- Al4SiO8 in C2/m, No. 12: DFT-PBE V/N 10 Å^3/atom
- LiMnAs in P4/nmm, No. 129, neutral Li-on-Mn antisite (LiMn), relative to the pure elements, supercell of 24 atoms: DFT-PBEsol E_f -0.5 eV
- ordered Sn0.5Si0.5C in P3m1, No. 156, Sb atom occupying a Sn lattice site (SbSn) (site 1 of 3), 1 out of 9: DFT-PBEsol (remark: doubtful) total magnetization of the cell 0.263 μB, maximum local spin moment 0.012 μB
- KO4Br in I41/a: HSE06@PBE theoretical min. direct gap 5.194 eV
- CuPt-ordered In0.5Ga0.5Sb (11-20), 4.5-Å-thick slab: DFT-PBEsol surface formation energy 0.4 J/m²
- AlInB2O6 in R-3, No. 148: DFT-PBEsol harmonic mean of the directional hole effective masses 2.605 m_e, modulus of rigidity (Hill average) 99.73 GPa, Young's modulus E in the Hill approximation 254.8 GPa, max. Γ phonon freq. (computed cell) 1244 1/cm, mixing energy relative to InBO3 and AlBO3 in the R-3c structure -6.996 meV/atom, polycrystalline Poisson's ratio ν (Hill average) 0.278
- IrCuAl2 (110) in Cmme, No. 67, 8.7-Å-thick slab: rev-vdW-DF2 electronic density of states near the Fermi level (within about 0.2 eV) 0.385 states/eV per atom
- SiGeC14 in Imm2: DFT-PBEsol harmonic mean of the directional hole effective masses 0.536 m_e
- CuSnO2 in P4mm, sheet, 3 layers: PBE+D3(BJ) (remark: doubtful) work function φ 4.9 eV
- BiTeF in P63mc, Sb substituting for Te, 1 in 8: rVV10 theoretical max. energy gap near EF 0.584 eV, theoretical highest occupied to lowest unoccupied eigenvalue gap 0.000 eV
- SnSi5C4Ge2 in P3m1, No. 156: DFT (LDA) electronic density of states near the Fermi level (within about 0.4 eV) 0.164 states/eV per atom
- 2H-SnS2 in P-3m1, sheet, 2 layers: DFT (LDA) theoretical min. direct gap 1.657 eV [experimental value: bulk SnS2 (CdI2 type (C6), P-3m1): smallest direct gap 2.88 eV (direct transition, optical absorption)]